Computed values

| crystal | symmetry | case | method | remark | transverse orbital magnetoresistance Δρ/ρ (averaged over three axes, with field times mean free path at 100 T nm) [%] | transverse orbital magnetoresistance Δρ/ρ (averaged over three axes, with field times mean free path at 1000 T nm) [%] | longitudinal orbital magnetoresistance Δρ/ρ (averaged over three axes, with field times mean free path at 100 T nm) [%] | longitudinal orbital magnetoresistance Δρ/ρ (averaged over three axes, with field times mean free path at 1000 T nm) [%] |
|---|---|---|---|---|---|---|---|---|
| cubic Laves phase LaNi₂ | - | r2SCAN structure | r2SCAN with spin–orbit coupling + Boltzmann transport with a constant mean free path | not checked against measurements | 0.53 | 33 | 0.10 | 3.2 |
| La5Pb3P | P63/mcm | r2SCAN structure | HSE06 + Boltzmann transport with a constant mean free path | not checked against measurements; its Fermi surface is small, so slight doping could change this greatly; this method found a gap on its coarse mesh, which may be false | 9.5 | 310 | 2.6 | 18 |